At the PBEsol, at the ground state's structure level, Cs2LiLuCl6 (space group Fm-3m) shows an estimated depth of the Ce³⁺ 5d level below the conduction band edge of 1.60 eV.